DFT results

CH3/Mo(321)
functional: r2SCAN+rVV10//rev-vdW-DF2
remark: the same calculation in rev-vdW-DF2 missed its lab check on binding energies
harmonic ΔG_ads at 200 °C, 10 Pa: -1.63 eV
harmonic ΔG_ads at 300 °C, 10 Pa: -1.39 eV
harmonic ΔG_ads at 400 °C, 10 Pa: -1.16 eV

RuO4/Ru(10-15)
functional: r2SCAN+rVV10//rev-vdW-DF2
remark: the same calculation in rev-vdW-DF2 missed its lab check on binding energies
harmonic ΔG_ads at 200 °C, 10 Pa: -6.05 eV
harmonic ΔG_ads at 300 °C, 10 Pa: -5.78 eV
harmonic ΔG_ads at 400 °C, 10 Pa: -5.51 eV

SiH3Br/W(110)
functional: r2SCAN+rVV10//rev-vdW-DF2
remark: the same calculation in rev-vdW-DF2 missed its lab check on binding energies; some starts fell apart, so it may be short-lived
harmonic ΔG_ads at 200 °C, 10 Pa: -2.04 eV
harmonic ΔG_ads at 300 °C, 10 Pa: -1.78 eV
harmonic ΔG_ads at 400 °C, 10 Pa: -1.53 eV

CH2NH on the Si-terminated C49-TiSi2(021) surface (a < c < b)
functional: optB88-vdW//rev-vdW-DF2
remark: the same calculation in rev-vdW-DF2 missed its lab check on binding energies; the surface itself rearranges
harmonic ΔG_ads at 200 °C, 10 Pa: -0.55 eV
harmonic ΔG_ads at 300 °C, 10 Pa: -0.27 eV
harmonic ΔG_ads at 400 °C, 10 Pa: 0.00 eV

SiF3CH3* on Si-terminated t-MoSi2(112)
functional: r2SCAN+rVV10//rev-vdW-DF2
remark: the same calculation in rev-vdW-DF2 missed its lab check on binding energies
harmonic ΔG_ads at 200 °C, 10 Pa: 0.80 eV
harmonic ΔG_ads at 300 °C, 10 Pa: 1.02 eV
harmonic ΔG_ads at 400 °C, 10 Pa: 1.24 eV

CH3CH2I/Cu(111)
functional: optB88-vdW//rev-vdW-DF2
remark: the same calculation in rev-vdW-DF2 missed its lab check on binding energies
harmonic ΔG_ads at 200 °C, 10 Pa: 0.48 eV
harmonic ΔG_ads at 300 °C, 10 Pa: 0.72 eV
harmonic ΔG_ads at 400 °C, 10 Pa: 0.95 eV

CH3N(CH3)CH2CHCH2 adsorbate on the Ni/Si-terminated NiSi(111) facet
functional: rev-vdW-DF2
remark: this method missed its lab check on binding energies
harmonic ΔG_ads at 200 °C, 10 Pa: -0.78 eV
harmonic ΔG_ads at 300 °C, 10 Pa: -0.45 eV
harmonic ΔG_ads at 400 °C, 10 Pa: -0.13 eV

vtms adsorbed on Al-terminated θ-CuAl2(001), vtms: vinyltrimethylsilane, SiC5H12
functional: r2SCAN+rVV10//rev-vdW-DF2
remark: the same calculation in rev-vdW-DF2 missed its lab check on binding energies
harmonic ΔG_ads at 200 °C, 10 Pa: -0.33 eV
harmonic ΔG_ads at 300 °C, 10 Pa: -0.04 eV
harmonic ΔG_ads at 400 °C, 10 Pa: 0.24 eV